Calculated properties

Within r²SCAN+rVV10, a surface N atom (bonded to H and 3 Al; level with the adsorbate-free surface's top heavy atom) beside reacted H2O (split into OH (on Al) and H (on N)) on clean AlN(10-10) surface (θ = 1.08 nm⁻²) (remark: other products may be lower) is found to have a d_N-H of 1.02 Å, a min. N-Al bond distance of 1.88 Å and a max. N-Al bond distance of 1.91 Å.
Within r²SCAN+rVV10, a surface N atom (bonded to H and Si, and to Si of the adsorbate; donating an H bond to N; level with the adsorbate-free surface's top heavy atom) beside the adsorbed product of the step N-H* + SiMe3Cl → N-SiMe2Cl* + CH4 on β-Si3N4(0001) with 6.0 NH2 and 6.0 NH per nm² (coverage 0.67 per nm²) (remark: the product may have lower forms) is found to have a d_N-H of 1.03 Å, a d_N-Si of 1.72 Å, a N–Si(ads) bond length of 1.70 Å and a H···N distance as donor D in D–H···N of 1.83 Å.
An N atom (in H2HfI2N; bonded to 2 H and Hf; accepting an H bond from O) of the adsorbed product of the step O-HfI3* + NH3 → O-HfI2(NH2)* + HI (earlier: HfI4 binds at O-H and loses I as HI) on α-cristobalite SiO2 (101) with silanol number αOH = 4.9 nm⁻² (single silanols) (θ = 0.61 nm⁻²) was studied in r²SCAN+rVV10 (remark: the product may have lower forms), where its d_N-H equals 1.01 Å, its d_N-Hf equals 2.04 Å, its acceptor···H separation in the H bond accepted from O–H equals 1.82 Å and its z coordinate relative to the highest non-hydrogen atom of the slab without adsorbate equals 1.4 Å.
Within r²SCAN+rVV10, an N atom (bonded to H, N and C) of intact adsorbed benzotriazole on pristine p(2×2)-reconstructed Si(100) with buckled dimers (θ = 0.85 nm⁻²) is found to have a d_N-H of 1.01 Å, a N–N bond length of 1.34 Å, a d_N-C of 1.35 Å and a z coordinate relative to the highest non-hydrogen atom of the slab without adsorbate of 3.0 Å.
An N atom (bonded to H, N and C; donating an H bond to O) of intact adsorbed benzotriazole on (-111)-oriented monoclinic HfO2 after surface hydroxylation (2.3 × 10¹⁴ terminal and 2.3 × 10¹⁴ bridging OH groups/cm²) (θ = 0.76 nm⁻²) was studied in r²SCAN+rVV10, where its d_N-H equals 1.08 Å, its N–N bond length equals 1.34 Å, its d_N-C equals 1.35 Å, its H···O distance as donor D in D–H···O equals 1.49 Å and its z coordinate relative to the highest non-hydrogen atom of the slab without adsorbate equals 1.3 Å.
N on O's site next to interstitial H in Si2N2O [Cmc21] (charge 0, Cs symmetry) was studied in RPBE at r²SCAN's lattice, where its N–H bond length at the defect equals 1.018 Å.
An N atom (bonded to H and 2 C, and to Si of the surface) of intact adsorbed HNEt2 on clean NiSi(010) slab (Miller indices referred to the Pnma cell with b shortest) (θ = 0.89 nm⁻²) was studied in r²SCAN+rVV10 (remark: the thin slab distorts; the surface is metastable, as it has a lower form), where its d_N-H equals 1.03 Å, its d_N-C equals 1.50 Å, its N–Si bond length to the surface equals 1.95 Å and its z coordinate relative to the highest non-hydrogen atom of the slab without adsorbate equals 1.8 Å.
Within r²SCAN+rVV10, an N atom (bonded to 2 H and C, and to Ir of the surface) of intact adsorbed aniline on clean Ir(111) (θ = 0.98 nm⁻²) is found to have a d_N-H of 1.02 Å, a d_N-C of 1.45 Å, a N–Ir bond length to the surface of 2.20 Å and a z coordinate relative to the highest non-hydrogen atom of the slab without adsorbate of 2.2 Å.